First-principles data

When MgCdZn$_3$S$_5$ (space group R3m) is calculated with DFT (PBEsol) (remark: without LO-TO splitting), the highest zone-center phonon is 390 cm-1.
When the Sr$_2$MgH$_6$(10-10) surface (space group P-3m1) (4.7 Å thick) is calculated with PBE0@PBE, the theoretical band gap is 2.64 eV.
We ran DFT (PBEsol) on ScTaH$_2$ (space group Pmmm) and found that its lattice constant a is 3.021 Å, its lattice constant b is 3.024 Å and its lattice constant c is 4.882 Å.
We ran DFT-LDA on the cobalt(111) surface (space group Fm-3m) (12.2 Å thick) and found that its density of states within about 0.2 eV of the Fermi level is 1.043 states/eV per atom, its spin polarisation near the Fermi level is -68.02 % and its largest spin moment on one atom is 1.730 μB.
When the Pb$_3$Sn$_2$SeTe$_4$(100) surface (space group I4mm) (4.5 Å thick) is calculated with r2SCAN meta-GGA, the electron affinity is 3.55 eV.
We ran DFT-LDA on the (110) surface of VPtSi (space group F-43m) (4.1 Å film) and found that its work function is 4.55 eV.
We ran r2SCAN meta-GGA on the InAl$_3$As$_4$(010) surface (space group Cm) (6.1 Å thick) (remark: doubtful: it includes the strain energy of another functional's geometry) and found that its surface energy is 0.74 J/m2.
We ran r2SCAN meta-GGA on Zr$_{12}$MnNiTe$_4$ (space group P-62m) and found that its density of states within about 0.4 eV of the Fermi level is 0.712 states/eV per atom, its shear modulus (Hill average) is 62.80 GPa, its Young's modulus (Hill average) is 160.3 GPa, its elastic constant C11 is 199.7 GPa, its elastic constant C12 is 86.26 GPa and its elastic constant C13 is 80.51 GPa.